the titanium cobalt germanide Ti4Co7Ge6 (Im-3m) was studied in r²SCAN, where its energy of formation equals -0.43 eV per atom.
Within DD-r2SCANH with spin-orbit coupling, LaTiO2N (I212121) is found to have an excess of the least direct gap over the band gap by DD-r2SCANH of 0.03 eV.
The (11-20) face of barium copper tin selenide BaCu2SnSe4 (P3121) was studied in r²SCAN (remark: may be polar), where its surface energy equals 0.45 J/m².
Fe3Ir (P4/mmm) was studied in r²SCAN, where its density equals 11.73 g/cm³, its energy above competing phases equals -17 meV/atom, its cohesive energy equals 5.44 eV/atom and its states at Fermi level equals 0.35 per eV per atom.